Fe (space group Im$\bar{3}$m) (under (112)[$\bar{1}$$\bar{1}$1] shear, all other stress components relaxed) was studied in DFT-PBEsol, where its minimum Fe–Fe distance at maximum stress among atoms that are neighbors in the unstrained crystal equals 2.38 angstrom and its longest Fe–Fe bond length at peak stress (bonds as defined in the unstrained crystal) equals 3.11 angstrom.
Within r2SCAN+rVV10 with PBEsol's Born charges and ε∞, rutile TiO2 with 1 Y for Ti and 1 interstitial H in 8 formula units (lowest arrangement found, stress-free, space group P1, the ideal rutile cell's axes a ≤ b, single domain at 0 K and fixed strain) (remark: this method missed its lab check; the cell is polar, so this may be a frozen ferroelectric's response; undoped rutile TiO2 comes out much too soft) is found to have an effective dielectric constant along the c axis over a ±1 MV/cm field range of 71.6, an induced polarization at 1 MV/cm in the stiffer direction along the c axis of 6.09 μC/cm2, a charged energy density at 1 MV/cm along c, in the less polarisable sense of 3.01 J/cm³, a field-induced polarisation along c at 1 MV/cm, softer sense of 6.41 μC/cm2 and an electrostatic energy density stored under a field of 1 MV/cm applied in the softer sense of the c axis of 3.23 J/cm³.
Within PBEsol + Boltzmann transport with a constant mean free path, Pt$_2$LuSi$_2$ (space group I4/mmm) (crystal structure from r2SCAN) (remark: not checked against measurements) is found to have a three-axis-averaged transverse orbital Δρ/ρ(0) at Bℓ = 100 T nm (ℓ the mean free path) of 0.81 %, a three-axis-averaged transverse orbital Δρ/ρ(0) at Bℓ = 1000 T nm (ℓ the mean free path) of 31 %, an orbital Δρ$_∥$/ρ$_0$ averaged over three axes at Bℓ = 100 T·nm of 0.31 % and an orbital Δρ$_∥$/ρ$_0$ averaged over three axes at Bℓ = 1000 T·nm of 11 %.
Within one-shot HSE06 on r2SCAN+rVV10 orbitals and geometries, a free-standing (001) film of 5 cation layers cut from α-PbO2-type (Pbcn) TiO2 (indexed on a 4.5 × 5.5 × 4.9 Å cell, bare) (remark: not checked against measurements; one-shot gaps come out too wide in this compound; the k-mesh can miss a band edge) is found to have an electron affinity from the bulk CBM, averaged over both surfaces of 3.40 eV.